Calculated properties

Formula, Functional, Remark, Dissociation enthalpy (T = 298 K) [kJ mol⁻¹], Reaction entropy at 298 K and 1 bar [J/(mol K)]
gas-phase reaction [Al(SiMe3)3]2 → 2 Al(SiMe3)3, PBE0-D3(BJ), not checked against measurements, 150.4, 310
the gas-phase reaction [MoH4]2 → 2 MoH4, PBE0-D3(BJ), not checked against measurements, 218.5, 135